First-principles data

## Cu3AsTe2Se2 (C2, No. 5), +3% [001] uniaxial strain
SevenNet-l3i5 (machine-learned potential) results
elastic strain energy: 1.807 meV atom⁻¹
stress along the uniaxial loading direction (positive for tension): 0.829 GPa